Crystal; System; Theory; ⟨d(B–O)⟩ over 3 O neighbors of the defect B [Å]
low quartz (SiO₂); B_Si–V_O center, q = +1, point group C1; HSE06 at r2SCAN's lattice; 1.362